First-principles data

With r2SCAN+U, we obtain for orthorhombic BiMnCr2O8 in Cmmm a real part ε1 of the complex permittivity for 633 nm light of 8.0 and an absorptive part ε2 of the complex permittivity for 633 nm light of 3.0.

With r2SCAN, we obtain for tetragonal Y2ScIn3 in P4/mmm an atomic volume of 25 A^3/atom.

With r2SCAN+rVV10, we obtain for PaBr3Cl in Cmcm a calculated band-gap energy of 0.9 eV.

Calculations on monoclinic Li2Rh2GeO6 in C2/m with r2SCAN yield a mean Bader effective charge QB of Li of 0.92 e, a mean Bader effective charge QB of Rh of 1.31 e, a mean Bader effective charge QB of Ge of 2.40 e and a mean Bader effective charge QB of O of -1.14 e.

With r2SCAN, we obtain for orthorhombic LaErO3 in Pnma an O 2p electron count per atom (filled states) of 4.8 and a DOS-weighted average of E − E_VBM over occupied O 2p states of -1.30 eV.

Calculations on tetragonal Y2Pd3AgAl4 in P-4m2 with r2SCAN yield an elastic stiffness constant C11 of 111 GPa, an elastic stiffness constant C12 of 106 GPa, an elastic stiffness constant C13 of 108 GPa, an elastic stiffness constant C33 of 122 GPa, an elastic stiffness constant C44 of 41.9 GPa and an elastic stiffness constant C66 of 33.9 GPa.

With r2SCAN, we obtain for tetragonal ScMgAg in I4mm a N(EF) of 0.68 per eV per atom.

Calculations on orthorhombic Ta2RhPt in Cmmm with r2SCAN yield a reflectivity (450 nm) of 57 %, a reflectivity (550 nm) of 60 %, a reflectivity (633 nm) of 57 % and a reflectivity (650 nm) of 56 %.

Calculations on orthorhombic LaBeH5 in Imm2 with r2SCAN yield a Be–H nearest-neighbor distance of 1.47 angstrom and a La–H nearest-neighbor distance of 2.39 angstrom.

With r2SCAN, we obtain for orthorhombic CuTiS3 in Pnma a Cu 3d electron count per atom (filled states) of 9.5, a normalized first moment of the occupied Cu 3d projected density of states about EF of -2.75 eV, a Ti 3d electron count per atom (filled states) of 2.7, a normalized first moment of the occupied Ti 3d projected density of states about EF of -2.73 eV, a S 3p electron count per atom (filled states) of 4.6 and a normalized first moment of the occupied S 3p projected density of states about EF of -2.81 eV.

With r2SCAN, we obtain for tetragonal Na7O2I2Cl in I4/mmm a mean Bader effective charge QB of Na of 0.85 e, a mean Bader effective charge QB of O of -1.62 e, a mean Bader effective charge QB of I of -0.88 e and a mean Bader effective charge QB of Cl of -0.94 e.

Calculations on orthorhombic SrLaCuTeSe2 in Cmcm with r2SCAN+rVV10 yield a La 5d electron count per atom (filled states) of 1.9, a La 4f electron count per atom (filled states) of 0.2, a DOS-weighted average of E − E_VBM over occupied La 4f states of -1.41 eV, a Cu 3d electron count per atom (filled states) of 9.8, a DOS-weighted average of E − E_VBM over occupied Cu 3d states of -1.89 eV and a Te 5s electron count per atom (filled states) of 1.7.